Q: What does PBEsol give for trigonal TiSi5C6 (space group No. 156) (under uniaxial strain of -1% in the [11-20] direction)?
A: The atomic volume is 11 Å³ per atom.

Q: What does PBE give for monoclinic HfW2N3 (space group No. 10)?
A: The atomic volume is 11 Å³ per atom.